Simulation summary

ordered Hf0.5Ti0.5N (010) surface [Pmmn], film 6.6 angstroms in thickness; DFT-PBEsol; work function φ: 2.54 eV
MnVP2 [Pmn21], (010) surface, 10.6 Å film; DFT-PBE (remark: doubtful); work function φ: 4.64 eV
Ge2PbC3 [P3m1], free-standing 2D crystal, 1L; rev-vdW-DF2 (remark: doubtful); work function φ: 4.27 eV
TiCo (110) surface [Pm-3m], film 4.1 angstroms in thickness; DFT (r2SCAN) (remark: doubtful); work function φ: 4.15 eV
VMoN2 (11-20) surface [P-6m2], film 5.7 angstroms in thickness; DFT-PBEsol; work function φ: 4.25 eV
hexagonal nickel monoselenide (10-10) surface, film 6.3 angstroms in thickness; DFT-PBE; work function φ: 4.90 eV
dipalladium silicide (Pd2Si) [P-62m], (10-10) facet, film 16.7 angstroms in thickness; DFT (r2SCAN); work function φ: 4.72 eV [measured: Pd2Si (P-62m): work function 5.1 eV]
ordered W0.5Mo0.5Te2, free-standing 2D crystal; DFT (r2SCAN); work function φ: 4.58 eV
PtCo2Si6 (001) surface [Immm], film 11.5 angstroms in thickness; DFT (r2SCAN); work function φ: 4.98 eV
PdZnAl, (110)-cut slab, around 8 Å in thickness; DFT-PBEsol; work function φ: 4.12 eV
germanium(II) telluride (GeTe) [P63/mmc], (10-10) facet, film 14.7 angstroms in thickness; DFT-PBEsol; work function φ: 4.30 eV [measured: GeTe (R3m): work function 4.8 eV (2e+20 carriers per cm³, p-type, from Al-Al2O3-GeTe junction, tunnelling)]
NiAsSe [P213], (001) surface, 8.8 Å film; DFT (r2SCAN); work function φ: 4.96 eV
Hf2TiN3 (001) surface [Immm], film 4.7 angstroms in thickness; DFT-PBEsol; work function φ: 3.69 eV
ZrCuSiP (100) surface [P4/nmm], film 7.1 angstroms in thickness; DFT-PBEsol; work function φ: 4.74 eV
NiSi [Pmmn], (010) surface, 6.5 Å film; DFT-PBEsol; work function φ: 4.90 eV [measured: NiSi (Pnma): work function 4.82 eV]
MoFeCuMg (110) surface [P4mm], film 7.5 angstroms in thickness; DFT-PBE; work function φ: 3.95 eV
ordered Cs0.25Rb0.75 (110) surface [Fm-3m], film 12.0 angstroms in thickness; DFT (r2SCAN); work function φ: 2.19 eV
B2 CoFe [Pm-3m], (110) surface, 11.9 Å film; DFT-PBEsol; work function φ: 4.96 eV
Au3Bi (100) surface [Pmmn], film 4.6 angstroms in thickness; MS2; work function φ: 5.12 eV
SrAg2 [Imma], (110) surface, 8.2 Å film; DFT-PBE; work function φ: 3.24 eV
beta-SrSi2 [I41/amd], (110) surface, 7.8 Å film; PBEsol+D3(BJ); work function φ: 3.34 eV
Ta3CN2 (010) surface [Amm2], film 9.0 angstroms in thickness; DFT-PBEsol; work function φ: 4.66 eV
face-centered cubic caesium (110) surface, film 16.1 angstroms in thickness; DFT (r2SCAN); work function φ: 1.95 eV [measured: Cs (bcc, Im-3m): work function 2.18 eV (single crystal, (110) face)]
NaCl-type scandium monoantimonide (001) surface, film 14.7 angstroms in thickness; DFT-PBE; work function φ: 4.29 eV